Calculated properties

With r²SCAN+rVV10, we obtain for the reaction O-Si(nPr)(OMe)2* + H2O → O-Si(OH)(OMe)2* + C3H8 (co-reactant's ligand exchange; following O-H* + Si(nPr)(OMe)3 → O-Si(nPr)(OMe)2* + MeOH; the grafted Si is bonded to one O of the surface) on α-cristobalite SiO2(101) with 4.9 Q3 silanols (single Si-OH) per nm² (surface cell area 1.63 nm²) (remark: not checked against measurements) an adsorption energy before reaction (negative if bound) of -0.63 eV, a reaction energy (from the separated reactants to the separated products) of -1.07 eV, a reaction energy (from the separated reactants to the separated products, at the best site found) of -1.15 eV, a reaction energy (from the separated reactants to the adsorbed products, before desorption) of -1.40 eV and a desorption energy of the gaseous product of 0.33 eV. Calculations on the reaction Si2H6(g) → Si2H5* + H* (dissociative adsorption) at two neighbouring rebonded atoms at a step's foot (bare Ge and bare Ge) on otherwise H-passivated Si(001)-2×1 surface with rebonded SB steps (surface cell area 4.73 nm²) with RPBE//r²SCAN+rVV10 (remark: not checked against measurements) yield an adsorption energy before reaction (negative if bound) of 0.08 eV and a reaction energy (from the separated reactants to the product) of -1.37 eV. Calculations on the etch step Cl2(g) → Cl (on the site's neighbour Si) + Cl (on the site's own Si), with the surface's Si-Si (the named bond) parted (the first reaction of Cl2 near the Si-Si dimer bond of (*O)(*Si)(*SiCl)SiCl; O inserted in one of its back bonds) on Si(100)-(2×1), with one Cl on each dimer atom (1.18 nm² cell) with HSE06-D3(BJ)//r²SCAN+rVV10 with a ωB97M-V cluster correction (remark: not checked against measurements) yield an adsorption energy before reaction (negative if bound) of -0.18 eV and a reaction energy (from the separated reactants to the product) of -2.47 eV.